Calculated properties

monoclinic Ga2Se5 in #12 / rev-vdW-DF2 / vacuum potential step across an isolated monolayer: 0.00 eV
AcFeO3 in Pm-3m / DFT-r2SCAN / max. atomic moment: 3.77 Bohr magnetons / magnetization: 0.00 T / energy by which FM order is favored over the best competing order: -323 meV per magnetic atom
NaSr4SnSe2S2 in P2/c, neutral Se vacancy, Se-rich / DFT-r2SCAN / E_f: 5.0 eV
orthorhombic Tl2TiO5 in #62, start: r²SCAN / GW (G0W0@r²SCAN) / computed energy gap: 1.8 eV
Ag2ZnSiTe4 in I-4 / DFT-r2SCAN / ρ_calc: 5.69 g/cm^3 / E_hull (compound itself excluded from the hull): -7 meV atom⁻¹ / crystal binding energy relative to isolated atoms: 2.85 eV atom⁻¹
triclinic CrTiO3 in #2 / r²SCAN+U / magnetization M: 0.0 Bohr magnetons per atom
tetragonal V2WRe4Al in #139, (114) facet / DFT-r2SCAN / E_surf: 3.3 J m⁻²
orthorhombic SmZrO2N in #31 / DFT-r2SCAN / shear modulus G: 96 GPa / E: 247 GPa
tetragonal CdIn2GeN4 in #121 / DFT-HSE06 / computed Eg^dir: 1.19 eV / computed band gap in the presence of spin-orbit coupling: 1.19 eV / ρ_calc: 6.87 g/cm^3 / E_hull (compound itself excluded from the hull): 82 meV atom⁻¹
orthorhombic Li2BaSrP2 in #58 / DFT-HSE06 / cell volume per atom: 24 Å³/atom
orthorhombic YGaS3 in #40 / r²SCAN+rVV10 / cell volume per atom: 25 Å³/atom
tetragonal HgIn2SnS6 in #141, (001) facet / DFT-r2SCAN / E_surf: 0.3 J m⁻²